DFT results

BaSrZn$_4$Bi$_4$ [Pmmn] (2 + 2 superlattice) was studied in r2SCAN, where its mean distance from Sr to its 16 nearest neighbours equals 3.737 Å.